Computed values

We ran DFT (r2SCAN) on V2Ni6Pt (C2/m, #12) and found that its perceptual lightness L* is 87, its a* (CIELAB colour) is 0.00, its CIE 1976 b* coordinate is 0.00 and its C* is 0.00.
When Pt3CuSi5 (C2/c, #15) is calculated with DFT (r2SCAN), the perceptual lightness L* is 72, the a* (CIELAB colour) is 3, the CIE 1976 b* coordinate is 7 and the C* is 8.